DFT results

Cu_Mo in MoSi2(10-11) (hexagonal, Si termination, site depth 1.7 Å) / BEEF-vdW on rescaled rev-vdW-DF2 geometries (remark: the same calculation in rev-vdW-DF2 missed its lab check on pure metals) / substitutional formation energy E_form (Cu supplied by solid copper, Mo removed to solid molybdenum): 2.02 eV / segregation energy relative to the equivalent site 4.6 Å below the surface (negative if this site is favored): -0.82 eV
single substitutional Ru impurity in the surface plane of Rh(110) / rev-vdW-DF2 (remark: this method missed its lab check on pure metals) / substitutional formation energy E_form (Ru supplied by solid ruthenium, Rh removed to solid rhodium): 0.40 eV / segregation energy relative to the equivalent site 5.2 Å below the surface (negative if this site is favored): 0.37 eV
Ag substituting for one Al atom in the top layer of Al/Ni-terminated NiAl(110) / RPBE on rescaled rev-vdW-DF2 geometries (remark: the same calculation in rev-vdW-DF2 missed its lab check on pure metals) / substitutional formation energy E_form (Ag supplied by solid silver, Al removed to solid aluminum): 1.15 eV / segregation energy relative to the equivalent site 4.2 Å below the surface (negative if this site is favored): -0.54 eV
Mn_Mo in Mo(110) (site depth 4.4 Å) / BEEF-vdW on rescaled rev-vdW-DF2 geometries (remark: the same calculation in rev-vdW-DF2 missed its lab check on pure metals) / E_sub (vs. free Mn atom and solid Mo): -2.87 eV
N in place of one Ru atom 4.2 Å below the Al/Ru-terminated RuAl(110) surface, N relaxes off the site / RPBE on rescaled rev-vdW-DF2 geometries (remark: the same calculation in rev-vdW-DF2 missed its lab check on pure metals) / substitutional impurity formation energy (μ_N set by gaseous NH3 minus 3/2 H2, μ_Ru by bulk solid Ru): 3.11 eV
O in place of one Si atom 0.6 Å below the Si-terminated C54-TiSi2(111) surface, axes a < b < c, O relaxes off the site / rev-vdW-DF2 (remark: this method missed its lab check on pure metals; the clean surface is partly reconstructed) / O_Si defect formation energy with chemical potentials from gas-phase H2O minus H2 for O and the elemental solid for Si: -0.52 eV / segregation energy relative to the equivalent site 4.4 Å below the surface (negative if this site is favored): -2.11 eV
Ta in place of one Co atom 3.8 Å below the Si-terminated CoSi2(111) surface, Ta relaxes off the site / r2SCAN+rVV10 on rescaled rev-vdW-DF2 geometries (remark: the same calculation in rev-vdW-DF2 missed its lab check on pure metals; the thin clean slab is slightly more stable with its upper planes slid) / Ta_Co defect formation energy (μ_Ta from solid Ta, μ_Co from ferromagnetic bulk Co): 2.18 eV
H in place of one Ni atom 1.7 Å below the Ni/Si-terminated NiSi(111) surface, axes b < a < c, H sits at the side of the vacancy, whose formation is included / rev-vdW-DF2 (remark: this method missed its lab check on pure metals) / substitution energy (H taken from gaseous ½ H2, Ni returned to ferromagnetic solid Ni): 1.79 eV / segregation energy relative to the equivalent site 4.0 Å below the surface (negative if this site is favored): -0.59 eV